Simulation summary

compound, space group, method, result
Ba3CaU2S9, P-3m1, r2SCAN+rVV10, number of electrons in occupied 5p states per Ba atom 6.0; centroid of the occupied Ba 5p PDOS (E_VBM = 0) -13.27 eV; number of electrons in occupied 6d states per U atom 2.9; number of electrons in occupied 5f states per U atom 2.9; centroid of the occupied U 5f PDOS (E_VBM = 0) -1.06 eV; number of electrons in occupied 3p states per S atom 4.8
BaCoPuS3, Cmcm, r²SCAN, number of electrons in occupied 5p states per Ba atom 6.0; EF-referenced center of mass of the occupied Ba 5p partial DOS -13.78 eV; number of electrons in occupied 3d states per Co atom 7.7; EF-referenced center of mass of the occupied Co 3d partial DOS -2.17 eV; number of electrons in occupied 6d states per Pu atom 2.3; number of electrons in occupied 5f states per Pu atom 5.4
AgBiNpS4, Imma, r2SCAN+rVV10, number of electrons in occupied 5f states per Np atom 3.9; centroid of the occupied Np 5f PDOS (E_VBM = 0) -1.11 eV; number of electrons in occupied 3p states per S atom 4.6; centroid of the occupied S 3p PDOS (E_VBM = 0) -2.76 eV
Ba6Pd2Pt, Pnnm, r²SCAN, number of electrons in occupied 5p states per Ba atom 6.0; EF-referenced center of mass of the occupied Ba 5p partial DOS -14.20 eV; number of electrons in occupied 4d states per Pd atom 9.7; EF-referenced center of mass of the occupied Pd 4d partial DOS -2.75 eV; number of electrons in occupied 5d states per Pt atom 9.5; EF-referenced center of mass of the occupied Pt 5d partial DOS -2.97 eV
MgZn3, R-3m, r²SCAN, number of electrons in occupied 3d states per Zn atom 10; EF-referenced center of mass of the occupied Zn 3d partial DOS -8.07 eV
NH4In(HPO3)2, P63mc, r2SCAN+rVV10, number of electrons in occupied 2p states per N atom 4.2; centroid of the occupied N 2p PDOS (E_VBM = 0) -7.43 eV; number of electrons in occupied 1s states per H atom 0.7; centroid of the occupied H 1s PDOS (E_VBM = 0) -5.74 eV; number of electrons in occupied 5s states per In atom 0.5; centroid of the occupied In 5s PDOS (E_VBM = 0) -6.67 eV
Ba2ZnGe2OS6, P-421m, r²SCAN, number of electrons in occupied 5p states per Ba atom 6.0; centroid of the occupied Ba 5p PDOS (E_VBM = 0) -11.32 eV; number of electrons in occupied 3d states per Zn atom 10; centroid of the occupied Zn 3d PDOS (E_VBM = 0) -5.59 eV; number of electrons in occupied 4s states per Ge atom 1.0; centroid of the occupied Ge 4s PDOS (E_VBM = 0) -9.27 eV
BaIrAgIn2, P4/mmm, r²SCAN, number of electrons in occupied 5p states per Ba atom 6.0; EF-referenced center of mass of the occupied Ba 5p partial DOS -14.65 eV; number of electrons in occupied 5d states per Ir atom 8.2; EF-referenced center of mass of the occupied Ir 5d partial DOS -2.62 eV; number of electrons in occupied 4d states per Ag atom 9.9; EF-referenced center of mass of the occupied Ag 4d partial DOS -4.38 eV
Cd2Fe2O7, Fd-3m, r2SCAN+U, number of electrons in occupied 4d states per Cd atom 9.9; centroid of the occupied Cd 4d PDOS (E_VBM = 0) -6.26 eV; number of electrons in occupied 3d states per Fe atom 5.6; centroid of the occupied Fe 3d PDOS (E_VBM = 0) -5.97 eV; number of electrons in occupied 2p states per O atom 5.0; centroid of the occupied O 2p PDOS (E_VBM = 0) -2.99 eV
Zr3Ta, Pmmn, r²SCAN, number of electrons in occupied 4d states per Zr atom 3.1; EF-referenced center of mass of the occupied Zr 4d partial DOS -1.48 eV; number of electrons in occupied 5d states per Ta atom 4.0; EF-referenced center of mass of the occupied Ta 5d partial DOS -1.34 eV
Ag7Nb(SO4)6, R-3, r²SCAN, number of electrons in occupied 4d states per Ag atom 10; centroid of the occupied Ag 4d PDOS (E_VBM = 0) -1.13 eV; number of electrons in occupied 4d states per Nb atom 2.6; centroid of the occupied Nb 4d PDOS (E_VBM = 0) -6.32 eV; number of electrons in occupied 3p states per S atom 1.2; centroid of the occupied S 3p PDOS (E_VBM = 0) -7.42 eV
Y2ZnSi3, Imm2, r²SCAN, number of electrons in occupied 4d states per Y atom 2.4; EF-referenced center of mass of the occupied Y 4d partial DOS -2.69 eV; number of electrons in occupied 3d states per Zn atom 9.9; EF-referenced center of mass of the occupied Zn 3d partial DOS -8.25 eV; number of electrons in occupied 3p states per Si atom 3.1; EF-referenced center of mass of the occupied Si 3p partial DOS -3.99 eV
Sr2PdCu4Ga3, P-4m2, r²SCAN, number of electrons in occupied 4d states per Pd atom 9.5; EF-referenced center of mass of the occupied Pd 4d partial DOS -2.78 eV; number of electrons in occupied 3d states per Cu atom 9.7; EF-referenced center of mass of the occupied Cu 3d partial DOS -3.12 eV; number of electrons in occupied 4s states per Ga atom 1.5; EF-referenced center of mass of the occupied Ga 4s partial DOS -6.25 eV
ZrNF, R-3m, r²SCAN, number of electrons in occupied 4d states per Zr atom 1.9; centroid of the occupied Zr 4d PDOS (E_VBM = 0) -3.11 eV; number of electrons in occupied 2p states per N atom 4.1; centroid of the occupied N 2p PDOS (E_VBM = 0) -2.05 eV; number of electrons in occupied 2p states per F atom 5.6; centroid of the occupied F 2p PDOS (E_VBM = 0) -5.34 eV
CaLaTe2, P63/mmc, r2SCAN+rVV10, number of electrons in occupied 5d states per La atom 2.2; number of electrons in occupied 4f states per La atom 0.2; EF-referenced center of mass of the occupied La 4f partial DOS -2.42 eV; number of electrons in occupied 5s states per Te atom 1.7; EF-referenced center of mass of the occupied Te 5s partial DOS -12.00 eV; number of electrons in occupied 5p states per Te atom 4.9
(NH4)2PO3F·H2O, P21/c, r2SCAN+rVV10, number of electrons in occupied 2p states per O atom 5.0; centroid of the occupied O 2p PDOS (E_VBM = 0) -2.20 eV; number of electrons in occupied 2p states per F atom 5.6; centroid of the occupied F 2p PDOS (E_VBM = 0) -4.88 eV
Co21Ge2B6, Fm-3m, r²SCAN, number of electrons in occupied 3d states per Co atom 7.8; EF-referenced center of mass of the occupied Co 3d partial DOS -2.50 eV; number of electrons in occupied 4s states per Ge atom 1.4; EF-referenced center of mass of the occupied Ge 4s partial DOS -9.74 eV; number of electrons in occupied 4p states per Ge atom 3.1; EF-referenced center of mass of the occupied Ge 4p partial DOS -4.60 eV
Ti4PTe5, C2/m, r²SCAN, number of electrons in occupied 3d states per Ti atom 2.9; EF-referenced center of mass of the occupied Ti 3d partial DOS -2.16 eV; number of electrons in occupied 3p states per P atom 3.9; EF-referenced center of mass of the occupied P 3p partial DOS -4.14 eV; number of electrons in occupied 5s states per Te atom 1.8; EF-referenced center of mass of the occupied Te 5s partial DOS -11.21 eV
C16H14ClNO, P21, r2SCAN+rVV10, number of electrons in occupied 2p states per N atom 3.2; centroid of the occupied N 2p PDOS (E_VBM = 0) -4.28 eV; number of electrons in occupied 3p states per Cl atom 5.1; centroid of the occupied Cl 3p PDOS (E_VBM = 0) -3.28 eV
Ba8Au3N, C222, r²SCAN, number of electrons in occupied 5p states per Ba atom 6.0; EF-referenced center of mass of the occupied Ba 5p partial DOS -14.50 eV; number of electrons in occupied 5d states per Au atom 9.8; EF-referenced center of mass of the occupied Au 5d partial DOS -4.90 eV; number of electrons in occupied 2p states per N atom 4.8; EF-referenced center of mass of the occupied N 2p partial DOS -2.12 eV
Hf2PtAl3, R-3m, r²SCAN, number of electrons in occupied 5d states per Hf atom 3.1; EF-referenced center of mass of the occupied Hf 5d partial DOS -1.99 eV; number of electrons in occupied 5d states per Pt atom 8.9; EF-referenced center of mass of the occupied Pt 5d partial DOS -4.36 eV; number of electrons in occupied 3p states per Al atom 2.4; EF-referenced center of mass of the occupied Al 3p partial DOS -3.75 eV
NbNi2B4, Immm, r²SCAN, number of electrons in occupied 4d states per Nb atom 4.1; EF-referenced center of mass of the occupied Nb 4d partial DOS -4.60 eV; number of electrons in occupied 3d states per Ni atom 8.7; EF-referenced center of mass of the occupied Ni 3d partial DOS -2.81 eV; number of electrons in occupied 2p states per B atom 2.6; EF-referenced center of mass of the occupied B 2p partial DOS -5.68 eV
Sr3Ce2ThN6, C2/m, r²SCAN, number of electrons in occupied 5d states per Ce atom 1.8; centroid of the occupied Ce 5d PDOS (E_VBM = 0) -1.77 eV; number of electrons in occupied 4f states per Ce atom 0.9; centroid of the occupied Ce 4f PDOS (E_VBM = 0) -0.75 eV; number of electrons in occupied 6d states per Th atom 1.9; centroid of the occupied Th 6d PDOS (E_VBM = 0) -1.84 eV
Ca8In2Al, Immm, r²SCAN, number of electrons in occupied 5s states per In atom 1.6; EF-referenced center of mass of the occupied In 5s partial DOS -5.24 eV; number of electrons in occupied 5p states per In atom 4.0; EF-referenced center of mass of the occupied In 5p partial DOS -1.18 eV; number of electrons in occupied 3p states per Al atom 3.8; EF-referenced center of mass of the occupied Al 3p partial DOS -1.21 eV